First-principles data

CHCOH adsorbed on Ru(10-15) by detailed balance with unit sticking on rev-vdW-DF2 (remark: this method missed its lab check on binding energies) → log10 of the desorption rate constant in s⁻¹ (200 °C) -22.9, log10 of the desorption rate constant in s⁻¹ (300 °C) -15.7, log10 of the desorption rate constant in s⁻¹ (400 °C) -10.8
the reaction CH3Cl* → CH3* + Cl* on Mo(321) by non-spin-polarized r2SCAN+rVV10//rev-vdW-DF2 in VASP (remark: the same calculation in rev-vdW-DF2 missed its lab check; these minima needn't be the lowest) → forward barrier from the local minimum just before the transition state 0.227 eV, reverse barrier from the local minimum just after the transition state 2.929 eV